Formula	Case	Theory	Remark	Log10 of the rate constant of desorption of the gaseous product in s⁻¹ (250 °C)
a-SiO2 with a surface OH coverage of 4.1 per nm²	reaction O-H* + MoCp2H2 → O-MoH(C5H5)2* + H2 (MoCp2H2 = bis(cyclopentadienyl)dihydridomolybdenum), 1.45 nm² cell, gas at 10 Pa	transition-state theory on HSE06-D3(BJ)//r²SCAN+rVV10	not checked against measurements; one patch of a glass that a learned potential made; the reference surface relaxed to a lower form; the slab has a lower form; the surface rearranged as it relaxed	12.4